Calculated properties

Formula  Space group  Theory  ΔHf [eV/atom]  measured
rock-salt HfN  Fm-3m  r²SCAN  -1.92  formation enthalpy -368.84 kJ/mol (298 K)
orthorhombic Na3CuO2  Ibam  r²SCAN  -1.25  -
monoclinic Zr2S3  C2/m  r²SCAN  -1.87  -
ε-silver vanadium oxide  C2/m  HSE  -1.98  -
trigonal TbAl2Si2  P-3m1  vdW-DF-cx  -0.41  -
rhombohedral Bi6ZrO12  R-3  r²SCAN  -1.53  -
monoclinic PdSe2O5  C2/c  HSE06+D3  -0.65  -
orthorhombic Rh2GeAs  Pmc2_1  r²SCAN+rVV10  -0.61  -
orthorhombic ZrRhCu  Cmcm  GGA-PBEsol  -0.54  -
tetragonal AgZn2InS4  I-4  r²SCAN  -0.77  -
triclinic As16S17  P1  r²SCAN+rVV10  -0.14  -
Rb3Nb(O2)4  I-42m  r²SCANh  -1.51  -